Computed values

In the lab, bulk ZnAs2 (P21/c) shows a band gap of 0.9 eV (298 K).
Q: What does PBEsol+U give for the (001) surface of ZnAs2 (P43212) (14.5 Å film)?
A: The calculated band gap is 1.2 eV.

Q: What does vdW-DF2 give for a slab cut parallel to the (110) plane of TiAuZn2 (around 9 angstroms thick, outermost zinc swapped out for magnesium)?
A: The density of states within about 0.2 eV of the Fermi level is 0.631 states/eV per atom.

Task: estimate the PET-MAD-S 1.6 (machine-learned potential) result for the Vac(P)^0 defect (site 2 of 2) in Ta5As2P3 (P-6m2, No. 187) (30-atom supercell, referenced to the pure elements).
Answer: formation energy 4.6 eV

Q: What does r2SCAN+rVV10 give for the Co(i)^0 defect in Zr4CoAg (P4/mmm, No. 123) (supercell size: 24 atoms)?
A: The density of states within about 0.4 eV of the Fermi level is 0.674 states/eV per atom, the spin polarisation near the Fermi level is 0.30 %, the net spin moment of the cell is 4.345 μB and the largest spin moment on one atom is 1.470 μB.